| Formula | Symmetry | System | Theory | Remark | Result |
|---|---|---|---|---|---|
| Ba3Cu2O5 | Immm | (010) surface, 4.0 Å film | HSE12s+SOC | doubtful: this k-mesh is coarse for a metal | electron affinity 2.99 eV |
| Rh5NiAl4 | P4/mmm, No. 123 | (110) slab, 6.3 Å thick film | DFT (PBEsol) | - | surface energy 2.20 J/m2 |
| Mn2Ga2Si | - | (0001) slab, ≈10-Å-thick layer with the outermost Ga substituted by Pb, indices in the ordered crystal's lattice basis | r2SCAN meta-GGA | - | net moment 1.20 μB/atom |
| HfAu5 | C2/m | (010) surface, 7.9 Å film | DFT-LDA | doubtful: it includes the strain energy of another functional's geometry | surface energy 2.06 J/m2 |
| Sr3AuIn3Ge2 | P-62m | (10-10) surface, 19.6 Å film | PET-OMAD-S (machine-learned potential) | - | surface energy 0.73 J/m2 |
| Ta5Nb4Ru | P4/mmm | (101) surface, 9.5 Å film | MS0 | - | work function 3.50 eV |
| Cd3Sn3WO12 | R3, No. 146 | neutral O_i defect, 38-atom host supercell | HSE06 hybrid DFT | - | calculated widest gap near the Fermi level 3.287 eV; calculated gap between filled and empty levels 3.287 eV |
| V6Ir3Rh | Amm2, No. 38 | - | MACE-MPA-0 (machine-learned potential) | - | energy of formation -0.30 eV/atom |
| HfSn2S2Se4 | C2/m, No. 12 | 2D form, N = 2 layers | HSE06+D3 | - | ionization energy 6.42 eV |
| InGa4P2Sb3 | Cm, No. 8 | Pb_Ga defect (next to 1 P and 3 Sb), 1 in every 12 substituted | DFT-LDA | doubtful: it includes the strain energy of another functional's geometry | substitution energy 1.44 eV |
| Sb2STe2 | P-1 | - | HSE06+D3(BJ) | - | calculated widest gap near the Fermi level 0.400 eV; calculated gap between filled and empty levels 0.400 eV |
| Ba2GeO4 | Ama2, No. 40 | - | r2SCAN meta-GGA | - | volume 17.9 Å³/atom |
| Hf2FePdSb2 | I-42d, No. 122 | - | HSE06 hybrid DFT | - | bulk modulus 149 GPa |
| Ir4Rh5Ni | P4/mmm, No. 123 | (110) slab, 3.8 Å thick film | HSE06 hybrid DFT | - | net moment 0.77 μB/atom |
| PbRu2TiO6 | R3, No. 146 | Ga_Pb defect, 1 in every 4 substituted | HSE06 hybrid DFT | doubtful: it includes the strain energy of another functional's geometry | substitution energy -3.34 eV |
| Zr2NiPt | Pmc21, No. 26 | - | DFT (PBEsol) | - | transverse speed of sound in a polycrystal 2.005 km/s; elastic Debye temperature 259.4 K |